Simulation summary

Ga4 Mg1 Pd2 [No. 136] / r²SCAN / ħω_p (intraband, unscreened): 4.89 eV / lowest principal unscreened plasma frequency: 4.81 eV / lowest plasmon energy: 14.13 eV / plasmonic quality factor −ε_1/ε_2 at 633 nm: 0.24 / solar absorptance of an opaque sample: 33 % / daylight transmission at 10 nm thickness: 14 %